| Compound | Symmetry | Functional | Result |
|---|---|---|---|
| ScRu3Ga2 | P-3m1 | r²SCAN | interband ε2 (3 eV) 15; interband ε2 (5 eV) 12 |
| ZrNiRh2 | P4/mmm | r²SCAN | interband ε2 (0.5 eV) 22; interband ε2 (0.75 eV) 35; interband ε2 (1 eV) 37; interband ε2 (1.25 eV) 35; interband ε2 (1.5 eV) 22; interband ε2 (2 eV) 20 |
| CaPtZn2Ge | Imm2 | r²SCAN | interband ε2 (0.5 eV) 60; interband ε2 (0.75 eV) 47; interband ε2 (1 eV) 23; interband ε2 (1.25 eV) 20; interband ε2 (1.5 eV) 13; interband ε2 (2 eV) 11 |
| La2Pt3 | Cmce | r²SCAN | interband ε2 (3 eV) 16; interband ε2 (5 eV) 9.7 |
| TaNb2Au2 | I4/mmm | r²SCAN | interband ε2 (3 eV) 18; interband ε2 (5 eV) 13 |
| Sc2TaNbGe2 | P-4m2 | r²SCAN | interband ε2 (3 eV) 17; interband ε2 (5 eV) 8.0 |
| SrPdAuGe2 | I-4m2 | r²SCAN | interband ε2 (3 eV) 11; interband ε2 (5 eV) 5.8 |
| RhB | P63/mmc | r²SCAN | interband ε2 (3 eV) 21; interband ε2 (5 eV) 10 |
| Heusler DyPd2In | - | r²SCAN | interband ε2 (0.5 eV) 72; interband ε2 (0.75 eV) 61; interband ε2 (1 eV) 28; interband ε2 (1.25 eV) 13; interband ε2 (1.5 eV) 6.6; interband ε2 (2 eV) 4.1 |
| CaAgAuGa2 | Imm2 | r²SCAN | interband ε2 (0.5 eV) 35; interband ε2 (0.75 eV) 39; interband ε2 (1 eV) 24; interband ε2 (1.25 eV) 16; interband ε2 (1.5 eV) 18; interband ε2 (2 eV) 20 |
| La3Zn3Al8 | Immm | r²SCAN | interband ε2 (3 eV) 16; interband ε2 (5 eV) 7.1 |
| MgAl8 | I4/mmm | r²SCAN | interband ε2 (0.5 eV) 138; interband ε2 (0.75 eV) 90; interband ε2 (1 eV) 48; interband ε2 (1.25 eV) 30; interband ε2 (1.5 eV) 31; interband ε2 (2 eV) 28 |
| Pt2GaSn | P-6m2 | r²SCAN | interband ε2 (3 eV) 9.8; interband ε2 (5 eV) 9.6 |
| Y4Mg3Pt2 | P2/m | r²SCAN | interband ε2 (0.5 eV) 89; interband ε2 (0.75 eV) 57; interband ε2 (1 eV) 31; interband ε2 (1.25 eV) 19; interband ε2 (1.5 eV) 15; interband ε2 (2 eV) 14 |
| ErCd3 | Cmcm | r²SCAN | interband ε2 (0.5 eV) 62; interband ε2 (0.75 eV) 46; interband ε2 (1 eV) 32; interband ε2 (1.25 eV) 30; interband ε2 (1.5 eV) 24; interband ε2 (2 eV) 15 |
| TaFeB4 | P6/mmm | r²SCAN | interband ε2 (0.5 eV) 37; interband ε2 (0.75 eV) 43; interband ε2 (1 eV) 33; interband ε2 (1.25 eV) 33; interband ε2 (1.5 eV) 26; interband ε2 (2 eV) 22 |
| Ca6Au5P | Immm | r²SCAN | interband ε2 (0.5 eV) 62; interband ε2 (0.75 eV) 32; interband ε2 (1 eV) 19; interband ε2 (1.25 eV) 17; interband ε2 (1.5 eV) 15; interband ε2 (2 eV) 10 |
| HfSbS | C2/m | r²SCAN | interband ε2 (0.5 eV) 24; interband ε2 (0.75 eV) 12; interband ε2 (1 eV) 13; interband ε2 (1.25 eV) 12; interband ε2 (1.5 eV) 11; interband ε2 (2 eV) 16 |
| Ag4Zn5Ga2 | P2/m | r²SCAN | interband ε2 (3 eV) 10; interband ε2 (5 eV) 3.0 |
| Pt3Si2 | Cmcm | r²SCAN | interband ε2 (3 eV) 13; interband ε2 (5 eV) 8.7 |
| Ti3Mo2Ir | Cmmm | r²SCAN | interband ε2 (0.5 eV) 74; interband ε2 (0.75 eV) 47; interband ε2 (1 eV) 32; interband ε2 (1.25 eV) 19; interband ε2 (1.5 eV) 24; interband ε2 (2 eV) 27 |
| ScZr5N6 | C2/m | r²SCAN | interband ε2 (3 eV) 0.63; interband ε2 (5 eV) 5.3 |
| WFe3 | Immm | r²SCAN | interband ε2 (0.5 eV) 39; interband ε2 (0.75 eV) 37; interband ε2 (1 eV) 37; interband ε2 (1.25 eV) 34; interband ε2 (1.5 eV) 32; interband ε2 (2 eV) 29 |
| Mg5Au | P-62m | r²SCAN | interband ε2 (0.5 eV) 64; interband ε2 (0.75 eV) 26; interband ε2 (1 eV) 41; interband ε2 (1.25 eV) 66; interband ε2 (1.5 eV) 70; interband ε2 (2 eV) 23 |